Simulation summary

Within r2SCAN meta-GGA, Zr₂Ta₂Rh intermetallic (space group I4/mmm, #139) is found to have an electron occupation of the 4d subshell per zirconium atom of 3.0, an occupied Zr 4d band center relative to the Fermi level of -2.04 eV, an electron occupation of the 5d subshell per tantalum atom of 4.0, an occupied Ta 5d band center relative to the Fermi level of -1.61 eV, an electron occupation of the 4d subshell per rhodium atom of 8.4 and an occupied Rh 4d band center relative to the Fermi level of -2.89 eV.

Within r2SCAN meta-GGA, CaZrZn intermetallic (space group I4/mmm, #139) is found to have an electron occupation of the 4d subshell per zirconium atom of 3.4, an occupied Zr 4d band center relative to the Fermi level of -1.43 eV, an electron occupation of the 3d subshell per zinc atom of 9.9 and an occupied Zn 3d band center relative to the Fermi level of -7.24 eV.

Within r2SCAN meta-GGA, Sb₃SeTi₅ (space group P6₃/mcm, #193) is found to have an electron occupation of the 4p subshell per selenium atom of 4.5 and an occupied Se 4p band center relative to the Fermi level of -5.56 eV.

Within r2SCAN meta-GGA, the potassium beryllium sulfide K₂BeS₂ (space group Ibam, #72) is found to have an electron occupation of the 3p subshell per potassium atom of 6.0, a normalized first moment of the occupied K 3p projected density of states about the VBM of -13.31 eV, an electron occupation of the 3p subshell per sulfur atom of 5.0 and a normalized first moment of the occupied S 3p projected density of states about the VBM of -1.49 eV.

InNbO4 (space group P2/c) was studied in r2SCAN meta-GGA, where its electron occupation of the 5s subshell per indium atom equals 0.5, its normalized first moment of the occupied In 5s projected density of states about the VBM equals -4.90 eV, its electron occupation of the 5p subshell per indium atom equals 0.7, its normalized first moment of the occupied In 5p projected density of states about the VBM equals -3.30 eV, its electron occupation of the 4d subshell per niobium atom equals 2.5 and its normalized first moment of the occupied Nb 4d projected density of states about the VBM equals -3.33 eV.

the calcium manganese fluoride CaMn₂F₆ (space group P4₂/mnm, #136) was studied in r2SCAN+U, where its electron occupation of the 3d subshell per manganese atom equals 5.1, its normalized first moment of the occupied Mn 3d projected density of states about the VBM equals -1.60 eV, its electron occupation of the 2p subshell per fluorine atom equals 5.8 and its normalized first moment of the occupied F 2p projected density of states about the VBM equals -4.14 eV.

Within r2SCAN meta-GGA, Sc4AsTe2Se (space group P2/m) is found to have an electron occupation of the 5s subshell per tellurium atom of 1.7, an occupied Te 5s band center relative to the Fermi level of -12.49 eV, an electron occupation of the 5p subshell per tellurium atom of 4.7, an occupied Te 5p band center relative to the Fermi level of -4.08 eV, an electron occupation of the 4p subshell per selenium atom of 4.7 and an occupied Se 4p band center relative to the Fermi level of -5.28 eV.

Within r2SCAN+rVV10, the yttrium zinc antimonide Y₂ZnSb (space group Amm2, #38) is found to have an electron occupation of the 5p subshell per antimony atom of 3.9 and an occupied Sb 5p band center relative to the Fermi level of -3.19 eV.

C₁₈H₂₀Cu₂I₂N₂O₄S₂ (space group P-1, #2) was studied in r2SCAN+rVV10, where its electron occupation of the 5p subshell per iodine atom equals 5.5 and its normalized first moment of the occupied I 5p projected density of states about the VBM equals -2.70 eV.

Within r2SCAN meta-GGA, Ag2US3 (space group C2/m) is found to have an electron occupation of the 4d subshell per silver atom of 9.8, a normalized first moment of the occupied Ag 4d projected density of states about the VBM of -4.16 eV, an electron occupation of the 6d subshell per uranium atom of 2.3, an electron occupation of the 5f subshell per uranium atom of 2.9, a normalized first moment of the occupied U 5f projected density of states about the VBM of -0.99 eV and an electron occupation of the 3p subshell per sulfur atom of 4.6.

Tl5SbS4Cl2 (space group Amm2) was studied in r2SCAN+rVV10, where its electron occupation of the 3p subshell per sulfur atom equals 4.6, its normalized first moment of the occupied S 3p projected density of states about the VBM equals -2.18 eV, its electron occupation of the 3p subshell per chlorine atom equals 5.4 and its normalized first moment of the occupied Cl 3p projected density of states about the VBM equals -2.36 eV.

ordered ZnGa₀.₅Al₂.₅ (space group Cmcm, #63) was studied in r2SCAN meta-GGA, where its electron occupation of the 3d subshell per zinc atom equals 9.9, its occupied Zn 3d band center relative to the Fermi level equals -7.97 eV, its electron occupation of the 4s subshell per gallium atom equals 1.2, its occupied Ga 4s band center relative to the Fermi level equals -6.33 eV, its electron occupation of the 4p subshell per gallium atom equals 2.5 and its occupied Ga 4p band center relative to the Fermi level equals -3.97 eV.

the titanium aluminum germanide Ti₄AlGe₇ (space group I-4m2, #119) was studied in r2SCAN meta-GGA, where its electron occupation of the 3d subshell per titanium atom equals 3.1, its occupied Ti 3d band center relative to the Fermi level equals -1.98 eV, its electron occupation of the 3p subshell per aluminum atom equals 2.1, its occupied Al 3p band center relative to the Fermi level equals -4.67 eV, its electron occupation of the 4s subshell per germanium atom equals 1.4 and its occupied Ge 4s band center relative to the Fermi level equals -8.95 eV.

the lithium thallium nickel oxide LiTl₄Ni₄O₁₂ (space group P1, #1) was studied in r2SCAN+U, where its electron occupation of the 2p subshell per oxygen atom equals 5.0 and its normalized first moment of the occupied O 2p projected density of states about the VBM equals -2.83 eV.

Within r2SCAN+rVV10, InGaBi (space group I4mm) is found to have an electron occupation of the 5s subshell per indium atom of 1.4, an occupied In 5s band center relative to the Fermi level of -4.43 eV, an electron occupation of the 5p subshell per indium atom of 1.6, an occupied In 5p band center relative to the Fermi level of -3.99 eV, an electron occupation of the 4s subshell per gallium atom of 1.5 and an occupied Ga 4s band center relative to the Fermi level of -5.09 eV.

Sc4CuAgGa2 (space group R-3m) was studied in r2SCAN meta-GGA, where its electron occupation of the 4s subshell per gallium atom equals 1.3, its occupied Ga 4s band center relative to the Fermi level equals -6.61 eV, its electron occupation of the 4p subshell per gallium atom equals 2.9 and its occupied Ga 4p band center relative to the Fermi level equals -2.21 eV.

the indium tin telluride In₃SnTe₄ (space group I4/mmm, #139) was studied in r2SCAN+rVV10, where its electron occupation of the 5s subshell per tellurium atom equals 1.7, its occupied Te 5s band center relative to the Fermi level equals -11.63 eV, its electron occupation of the 5p subshell per tellurium atom equals 4.2 and its occupied Te 5p band center relative to the Fermi level equals -3.25 eV.

the silver chromium fluoride Ag₃CrF₈ (space group C222, #21) was studied in r2SCAN+U, where its electron occupation of the 4d subshell per silver atom equals 9.6, its occupied Ag 4d band center relative to the Fermi level equals -2.06 eV, its electron occupation of the 3d subshell per chromium atom equals 3.8, its occupied Cr 3d band center relative to the Fermi level equals -2.55 eV, its electron occupation of the 2p subshell per fluorine atom equals 5.6 and its occupied F 2p band center relative to the Fermi level equals -3.97 eV.

Within r2SCAN meta-GGA, Ti6CoNi (space group I4/mmm) is found to have an electron occupation of the 3d subshell per titanium atom of 3.0, an occupied Ti 3d band center relative to the Fermi level of -1.39 eV, an electron occupation of the 3d subshell per cobalt atom of 7.8, an occupied Co 3d band center relative to the Fermi level of -2.44 eV, an electron occupation of the 3d subshell per nickel atom of 8.8 and an occupied Ni 3d band center relative to the Fermi level of -2.53 eV.

Within r2SCAN meta-GGA, the scandium zirconium antimonide ScZr₂Sb (space group Cmcm, #63) is found to have an electron occupation of the 3d subshell per scandium atom of 1.8, an occupied Sc 3d band center relative to the Fermi level of -1.74 eV, an electron occupation of the 4d subshell per zirconium atom of 3.2, an occupied Zr 4d band center relative to the Fermi level of -1.49 eV, an electron occupation of the 5s subshell per antimony atom of 1.5 and an occupied Sb 5s band center relative to the Fermi level of -10.09 eV.

Ra2PI (space group R-3m) was studied in r2SCAN+rVV10, where its electron occupation of the 3p subshell per phosphorus atom equals 5.0, its normalized first moment of the occupied P 3p projected density of states about the VBM equals -0.36 eV, its electron occupation of the 5p subshell per iodine atom equals 5.8 and its normalized first moment of the occupied I 5p projected density of states about the VBM equals -3.50 eV.

half-Heusler ScPdSb (space group F-43m) was studied in r2SCAN meta-GGA, where its electron occupation of the 5p subshell per antimony atom equals 3.9 and its normalized first moment of the occupied Sb 5p projected density of states about the VBM equals -3.47 eV.

Within r2SCAN meta-GGA, La₆Ru₃Bi intermetallic (space group P2₁/m, #11) is found to have an electron occupation of the 5d subshell per lanthanum atom of 2.1, an occupied La 5d band center relative to the Fermi level of -1.88 eV, an electron occupation of the 4f subshell per lanthanum atom of 0.2, an occupied La 4f band center relative to the Fermi level of -1.67 eV, an electron occupation of the 4d subshell per ruthenium atom of 7.4 and an occupied Ru 4d band center relative to the Fermi level of -1.92 eV.

the potassium lanthanum bismuth oxide K₃LaBi₂O₆ (space group P-3m1, #164) was studied in r2SCAN meta-GGA, where its electron occupation of the 6s subshell per bismuth atom equals 1.5, its normalized first moment of the occupied Bi 6s projected density of states about the VBM equals -7.99 eV, its electron occupation of the 6p subshell per bismuth atom equals 1.7, its normalized first moment of the occupied Bi 6p projected density of states about the VBM equals -2.40 eV, its electron occupation of the 2p subshell per oxygen atom equals 5.0 and its normalized first moment of the occupied O 2p projected density of states about the VBM equals -1.19 eV.